Calculated properties

We ran r²SCAN on Ba2BiAsO6 (Fm-3m) and found that its energy of formation is -2.17 eV/atom.
When Ba2IrAl (R3m) is calculated with r²SCAN+rVV10 (remark: doubtful: it includes the strain energy of another functional's geometry), the energy of formation is -0.39 eV/atom.
When Ti3Se2Te4 (P-6m2) is calculated with rVV10, the energy of formation is -0.65 eV/atom.
When KNa5As2 (Immm) is calculated with BEEF-vdW, the energy of formation is -0.37 eV/atom.
When Cr2Hf2C3 (R3m) is calculated with r²SCAN, the energy of formation is -0.39 eV/atom.
When RuFe3Cd4 (P4/mmm) is calculated with HSE (remark: doubtful: the cell isn't fully relaxed), the energy of formation is 0.30 eV/atom.
We ran HSE on In2GaP2As (Cm) and found that its energy of formation is -0.37 eV/atom.
We ran PET-OMat-S (machine-learned potential) on Pt7Li3 (C2/m) and found that its energy of formation is -0.43 eV/atom.
We ran r²SCAN on Ni2AuAgIn4 (P2/m) and found that its energy of formation is -0.13 eV/atom.
We ran LDA on CsRbI2O6 (Pm) (remark: doubtful: it includes the strain energy of another functional's geometry) and found that its energy of formation is -1.31 eV/atom.
When Hf2ZrSe4Te2 (P-3m1) is calculated with PET-MAD-S 1.6 (machine-learned potential) (remark: doubtful: it includes the strain energy of another functional's geometry), the energy of formation is -1.37 eV/atom.
We ran revTPSS on Sr3Ta2TiO9 (P-3m1) and found that its energy of formation is -3.02 eV/atom.